DFT results

W2VB6 in R-3m | DFT-r2SCAN | net magnetic moment 0.00 μB/atom
Be3SiAs2Se2 in Pmc21 | DFT-r2SCAN | net magnetic moment 0.00 μB/atom
In4S3 in Pnnm | DFT-r2SCAN | net magnetic moment 0.00 μB/atom
HfRa2O4 in Pnma | DFT-HSE06 | net magnetic moment 0.00 μB/atom